compound, symmetry, system, method, formation energy [eV]
Al3IrNiRh, No. 156, "neutral point defect V_Ni, 36-atom supercell, elemental reference states", DFT-r2SCAN, 0.6